Calculated properties

r2SCAN predicts that Pd$_{2}$Cu$_{3}$ (P4/mmm) has a reflectance (450 nm) of 57 %, a reflectance (550 nm) of 62 %, a reflectance (633 nm) of 65 % and a reflectance (650 nm) of 66 %.
r²SCAN+SOC gives PtSnF$_{6}$ (C2/m) a valence spin splitting of 0.00 meV, a valence spin splitting coefficient α of 0.00 eV Å, a conduction spin splitting of 0.00 meV and a conduction spin splitting coefficient α of 0.00 eV Å.
HSE06 gives Rb$_{2}$LiGdCl$_{6}$ (Fm$\bar{3}$m) a computed least direct gap of 6.15 eV.
HSE06 gives NaTl(BF4)2 (P-3) a computed least direct gap of 7.61 eV, a computed band gap with spin-orbit coupling of 7.09 eV and a computed least direct gap with spin-orbit coupling of 7.16 eV.
r2SCAN gives BaRuIn$_{2}$Ga (P4/mmm) a states at the Fermi level of 0.66 per eV per atom.
r²SCAN+U predicts that LaNiF$_{5}$ (C2/c) has an electron density of states mass of 22 m_e, an effective density of conduction states at 300 K of 2.6e+21 per cm³, a distance to the next conduction band of its spin of 0.18 eV, a hole mass of 39 m_e, a hole density of states mass of 23 m_e and an effective density of valence states at 300 K of 2.8e+21 per cm³.
r²SCAN+rVV10 gives orthorhombic C12H18AgN5O3S (Pmn21) a hole mass (along c) of 8.2 m_e, a hole mass (along a) of 17 m_e and a hole mass (along b) of 19 m_e.
r2SCAN predicts that Ti$_{2}$Nb$_{2}$VB$_{6}$ (Cmmm) has a resistivity times mean free path along worst axis of 37.4 ×10⁻¹⁶ Ω m².
r2SCAN predicts that SrRhGa$_{3}$ (P6$_{3}$/mmc) has an electrons per atom (filled shells, Rh 4d) of 8.4, a band centre from the Fermi level (filled shells, Rh 4d) of -2.73 eV, an electrons per atom (filled shells, Ga 4s) of 1.3, a band centre from the Fermi level (filled shells, Ga 4s) of -6.29 eV, an electrons per atom (filled shells, Ga 4p) of 2.2 and a band centre from the Fermi level (filled shells, Ga 4p) of -2.71 eV.
r2SCAN gives SrB$_{4}$O$_{6}$F$_{2}$ (P$\bar{1}$) a mean Bader charge (Sr) of 1.73 e, a mean Bader charge (B) of 2.45 e, a mean Bader charge (O) of -1.63 e and a mean Bader charge (F) of -0.86 e.
r2SCAN predicts that Y$_{2}$MgIn$_{3}$ (Fmmm) has a shear modulus of 42.1 GPa, a Young's modulus of 103 GPa, a Poisson ratio of 0.22, a density of 6.04 g/cm³, a hydrostatic bulk modulus of 61.2 GPa and a universal anisotropy index of 0.12.
r²SCAN+rVV10 gives methylammonium hexafluorosilicate (C$_{2}$H$_{12}$F$_{6}$N$_{2}$Si) (Pnnm) an electron density of states mass of 1.2 m_e, an effective density of conduction states at 300 K of 3.3e+19 per cm³, a distance to the next conduction band of 0.51 eV, a hole mass of 27 m_e, a hole density of states mass of 24 m_e and an effective density of valence states at 300 K of 3e+21 per cm³.
HSE06 gives SrMgSb$_{2}$ (Pnma) a computed band gap of 0.00 eV.
r2SCAN gives Rh$_{13}$Al$_{2}$ (P$\bar{1}$) a states at the Fermi level per eV per atom of its element (Rh 4d) of 1.07 and a states at the Fermi level per eV per atom of its element (Al 3p) of 0.13.
r2SCAN gives Nb$_{2}$IrPd$_{2}$ (Immm) a colour CIELAB (L*) of 80, a colour CIELAB (a*) of 2, a colour CIELAB (b*) of 1 and a colour CIELAB (C*) of 2.
r2SCAN predicts that LaGd$_{2}$Mg$_{3}$CdIn$_{2}$ (Amm2) has a states at the Fermi level per eV per atom of its element (In 5p) of 0.47.